Computed values

At the r2SCAN+rVV10 level, the reaction Ga(CH3)3(g) + H* → Ga(CH3)2* + CH4(g) (exchange with a surface group; the molecule's C atom bonds to the surface group's H atom, and the rest of the molecule stays on the surface) at a surface Ga atom on H-covered GaN(0001) (H on three top atoms in four, 1.05 nm² cell) (remark: other bonds change too) shows a q_Bader of the reacting H atom at the TS of 0.11 e and a q_Bader of the reacting C atom at the TS of -0.39 e.

At the r2SCAN+rVV10 level, the reaction O-H* + MoCl5 → O-MoCl4* + HCl on TiN(111), with a full layer of O in the places of the next N, and H on one O in three (0.93 nm² cell) (remark: the saddle may be that of another motion) shows a Bader partial charge on the reacting H atom in the transition-state structure of 0.34 e, a Bader partial charge on the reacting Mo atom in the transition-state structure of 1.77 e and a Bader partial charge on the reacting Cl atom in the transition-state structure of -0.26 e.

According to r2SCAN+rVV10, the reaction CHO2* + H2O → HCOOH + OH* at a full inhibitor layer of HCOOH (bound by HCOOH → CHO2* + ½ H2; 6.7 per nm²) on Cu (111), bare (1.48 nm² surface unit cell) has a Bader partial charge on the reacting H atom in the transition-state structure of 0.65 e.

At the r2SCAN+rVV10 level, the reaction N-H* + HfCl4 → N-HfCl3* + HCl at a full inhibitor layer of 1,2,4-triazole (bound by triazole + NH2* → C2H2N3* + NH3; 3.4 per nm²), less one molecule per cell, on amorphous Si3N4 with surface densities of 4.3 NH2 and 4.3 NH per nm² (1.16 nm² surface unit cell) (remark: an unconfirmed saddle; one patch of a glass that a learned potential made; the slab has a lower form) shows a Bader partial charge on the reacting H atom in the transition-state structure of 0.33 e, a Bader partial charge on the reacting Hf atom in the transition-state structure of 2.48 e and a Bader partial charge on the reacting Cl atom in the transition-state structure of -0.34 e.

At the r2SCAN+rVV10 level, the reaction O-H* + Hf(OtBu)4 → O-Hf(OtBu)3* + tBuOH (Hf(OtBu)4 = tetrakis(tert-butoxo)hafnium) at a full inhibitor layer of (dimethylamino)trimethylsilane (bound by SiMe3(NMe2) + H* → SiC3H9* + C2H7N; 2.5 per nm²), less one molecule per cell, on OH-terminated amorphous HfO2 (6.7 OH nm⁻²) (1.19 nm² surface unit cell) (remark: one patch of a glass that a learned potential made) shows a Bader partial charge on the reacting H atom in the transition-state structure of 0.61 e and a Bader partial charge on the reacting Hf atom in the transition-state structure of 2.68 e.

At the r2SCAN+rVV10 level, the reaction SiH2(g) + H* → SiH3* (insertion in a surface bond) at a surface Si atom on H-saturated 4H-SiC(11-20) (surface cell area 1.07 nm²) shows a q_Bader of the reacting H atom at the TS of -0.78 e.

At the r2SCAN+rVV10 level, the reaction N-H* + WF6 → N-WF5* + HF (first ligand exchange) on AlN(10-10) with NH2 on every surface Al and H on every surface N, one per atom (surface cell area 0.93 nm²) (remark: other bonds change too) shows a q_Bader of the reacting H atom at the TS of 0.59 e, a q_Bader of the reacting W atom at the TS of 3.24 e and a q_Bader of the reacting F atom at the TS of -0.72 e.

According to r2SCAN+rVV10, the reaction O-H* + AlMe2(OiPr) → O-AlMe2* + iPrOH (AlMe2(OiPr) = isopropoxodimethylaluminium) at a full inhibitor layer of acetic acid (bound by AcOH + OH* → C2H3O2* + H2O; 5.4 per nm²) on OH-terminated amorphous Al2O3 (7.2 OH nm⁻²) (1.11 nm² surface unit cell) (remark: one patch of a glass that a learned potential made; the reference layer relaxed to a lower form; the slab has a lower form) has a Bader partial charge on the reacting H atom in the transition-state structure of 0.64 e and a Bader partial charge on the reacting Al atom in the transition-state structure of 2.46 e.

At the r2SCAN+rVV10 level, the reaction N-H* + Hf(NEtMe)4 → N-Hf(NEtMe)3* + HNEtMe (first ligand exchange) on NH2-covered α-cristobalite SiO2(101) (4.9 groups per 100 Å²) (surface cell area 1.63 nm²) (remark: the surface is metastable, as it has a lower form) shows a q_Bader of the reacting H atom at the TS of 0.46 e and a q_Bader of the reacting Hf atom at the TS of 2.46 e.

According to r2SCAN+rVV10, the reaction OH* + Hacac → acac* + H2O (Hacac = acetylacetone (enol)) on disordered RuO2 layer on Ru(0001), with 3.8 OH per nm² (a model of ruthenium's native oxide) (1.57 nm² surface unit cell) (remark: an unconfirmed saddle; one patch of a glass that a learned potential made) has a Bader partial charge on the reacting H atom in the transition-state structure of 0.67 e.

At the r2SCAN+rVV10 level, the reaction [C6H4N3]H* + Hf(NMe2)4 → [C6H4N3]Hf(NMe2)3* + HNMe2 (Hf(NMe2)4 = tetrakis(dimethylamido)hafnium) at a full inhibitor layer of benzotriazole (bound by benzotriazole → C6H5N3*; 1.9 per nm²) on Ru (0001), bare (1.57 nm² surface unit cell) shows a Bader partial charge on the reacting H atom in the transition-state structure of 0.47 e and a Bader partial charge on the reacting Hf atom in the transition-state structure of 2.47 e.

At the r2SCAN+rVV10 level, the reaction O-H* + RuO4 → O-RuO3(OH)* on amorphous Si2N2O surface model with NH2, OH and NH groups at respective areal densities of 1.7, 3.4 and 3.4 nm⁻² (1.18 nm² surface unit cell) (remark: one patch of a glass that a learned potential made; the slab has a lower form) shows a Bader partial charge on the reacting H atom in the transition-state structure of 0.64 e and a Bader partial charge on the reacting Ru atom in the transition-state structure of 2.39 e.

According to r2SCAN+rVV10, the reaction CF3COOH → C2OF3* + O* + H* (in which further bonds part too) on W (110), bare (1.13 nm² surface unit cell) has a Bader partial charge on the reacting H atom in the transition-state structure of 0.16 e.

At the r2SCAN+rVV10 level, the reaction O-H* + Hf(NMe2)4 → O-Hf(NMe2)3* + HNMe2 (first ligand exchange) on hydroxylated bixbyite In2O3(111), with 3.4 bridging OH per nm² (1.78 nm² cell) shows a q_Bader of the reacting H atom at the TS of 0.57 e, a q_Bader of the reacting Hf atom at the TS of 2.50 e and a q_Bader of the reacting N atom at the TS of -1.22 e.

At the r2SCAN+rVV10 level, the reaction O-H* + Hf(OiPr)4 → O-Hf(OiPr)3* + iPrOH (Hf(OiPr)4 = tetraisopropoxohafnium) on Cu2O(100) with 5.6 bridging OH/nm² (model of native copper oxide) (1.43 nm² surface unit cell) (remark: crowded by its periodic images) shows a Bader partial charge on the reacting H atom in the transition-state structure of 0.62 e and a Bader partial charge on the reacting Hf atom in the transition-state structure of 2.67 e.

According to r2SCAN+rVV10, the reaction O-H* + MoO2Cl2 → O-MoO2Cl* + HCl (first ligand exchange) on GaAs(110) with OH on every surface Ga and H on every surface As, one per atom (surface cell area 1.35 nm²) has a q_Bader of the reacting H atom at the TS of 0.50 e, a q_Bader of the reacting Mo atom at the TS of 2.59 e and a q_Bader of the reacting Cl atom at the TS of -0.60 e.

At the r2SCAN+rVV10 level, the reaction [C6H5N]H* + Mo(NMe2)4 → [C6H5N]Mo(NMe2)3* + HNMe2 (Mo(NMe2)4 = tetrakis(dimethylamido)molybdenum) at a full inhibitor layer of aniline (bound by aniline → C6H6N* + ½ H2; 2.6 per nm²), less one molecule per cell, on Mo (110), bare (1.54 nm² surface unit cell) (remark: an unconfirmed saddle) shows a Bader partial charge on the reacting H atom in the transition-state structure of 0.48 e and a Bader partial charge on the reacting Mo atom in the transition-state structure of 1.86 e.

According to r2SCAN+rVV10, the reaction C5H13O3Si* + H* → C5H14O3Si at a full inhibitor layer of trimethoxy(propyl)silane (bound by Si(nPr)(OMe)3 + H* → SiC5H13O2* + CH4O; 2.0 per nm²) on OH-terminated amorphous TiO2 (4.1 OH nm⁻²) (1.46 nm² surface unit cell) (remark: one patch of a glass that a learned potential made) has a Bader partial charge on the reacting H atom in the transition-state structure of 0.65 e.

At the r2SCAN+rVV10 level, the reaction C5H7O2* + H2O → Hacac + OH* at a full inhibitor layer of acetylacetone (enol) (bound by Hacac + OH* → C5H7O2* + H2O; 3.0 per nm²) on m-ZrO2(-111) hydroxylated with 4.5 bridging OH nm⁻² (1.33 nm² surface unit cell) shows a Bader partial charge on the reacting H atom in the transition-state structure of 0.63 e.

According to r2SCAN+rVV10, the reaction O-H* + Ru(EtCp)2 → O-Ru(EtCp)* + EtCpH (Ru(EtCp)2 = bis(ethylcyclopentadienyl)ruthenium) at a full inhibitor layer of acetylacetone (enol) (bound by Hacac + OH* → C5H7O2* + H2O; 2.8 per nm²) on w-CoO(0001) with a bridging OH density of 5.7 × 10¹⁴ cm⁻² (Co native oxide model) (1.40 nm² surface unit cell) (remark: an unconfirmed saddle; other bonds change too) has a Bader partial charge on the reacting H atom in the transition-state structure of 0.44 e, a Bader partial charge on the reacting Ru atom in the transition-state structure of 0.85 e and a Bader partial charge on the reacting C atom in the transition-state structure of -0.21 e.

At the r2SCAN+rVV10 level, the reaction O-H* + MoO2Cl2 → O-MoOCl2(OH)* on OH-terminated amorphous InGaZnO4 (6.9 OH nm⁻²) (1.16 nm² surface unit cell) (remark: one patch of a glass that a learned potential made; the slab has a lower form) shows a Bader partial charge on the reacting H atom in the transition-state structure of 0.63 e and a Bader partial charge on the reacting Mo atom in the transition-state structure of 2.66 e.

According to r2SCAN+rVV10, the reaction O-H* + AlEt3 → O-AlEt2* + C2H6 (first ligand exchange) on amorphous Ta2O5 with 4.7 OH per nm² (1.27 nm² cell) (remark: one patch of a glass that a learned potential made) has a q_Bader of the reacting H atom at the TS of 0.51 e, a q_Bader of the reacting Al atom at the TS of 2.42 e and a q_Bader of the reacting C atom at the TS of -0.64 e.

According to r2SCAN+rVV10, the reaction O-H* + InEt3 → O-InEt2* + C2H6 (first ligand exchange) on hydroxylated rutile SnO2(110) with 4.7 terminal OH and 4.7 μ-OH per nm² (surface cell area 1.29 nm²) (remark: other bonds change too; sensitive to the slab's thickness) has a q_Bader of the reacting H atom at the TS of 0.51 e, a q_Bader of the reacting In atom at the TS of 1.35 e and a q_Bader of the reacting C atom at the TS of -0.44 e.

According to r2SCAN+rVV10, the reaction CH3* + H* → CH4(g) (recombinative desorption) at two neighbouring top atoms (Ga-CH3 and Ga-H) on H/In0.25Ga0.75N(0001), with the reaction site excluded from the H coverage (θ(H) = 3/4, in-plane cell area 1.11 nm²) (remark: one random arrangement of the alloy) has a q_Bader of the reacting H atom at the TS of 0.07 e and a q_Bader of the reacting C atom at the TS of -0.42 e.

At the r2SCAN+rVV10 level, the etch step *OH + *OH → *O + H2O(g) (H2O forming from OH and a neighbouring OH; once the site has reacted with 2 HF) on bare MgO(100) (1.41 nm² cell) (remark: the saddle covers only a later part of the step; charges from the smooth valence density) shows a q_Bader(reacting H) at the TS of 0.63 e.

At the r2SCAN+rVV10 level, the reaction O-H* + MoOF4 → O-MoOF3* + HF on amorphous WO3 with 4.1 OH per nm² (a model of tungsten's native oxide) (1.46 nm² cell) (remark: an unconfirmed saddle; one patch of a glass that a learned potential made) shows a Bader partial charge on the reacting H atom in the transition-state structure of 0.71 e, a Bader partial charge on the reacting Mo atom in the transition-state structure of 3.02 e and a Bader partial charge on the reacting F atom in the transition-state structure of -0.73 e.

At the r2SCAN+rVV10 level, the reaction [C4H9O3P]H* + HfCl4 → [C4H9O3P]HfCl3* + HCl at a full inhibitor layer of butylphosphonic acid (bound by BuPO3H2 → PC4H10O3* + H*; 3.8 per nm²) on clean C54-TiSi2(001) (1.57 nm² surface unit cell) (remark: the slab has a lower form) shows a Bader partial charge on the reacting H atom in the transition-state structure of 0.41 e, a Bader partial charge on the reacting O atom in the transition-state structure of -1.51 e, a Bader partial charge on the reacting Hf atom in the transition-state structure of 2.58 e and a Bader partial charge on the reacting Cl atom in the transition-state structure of -0.39 e.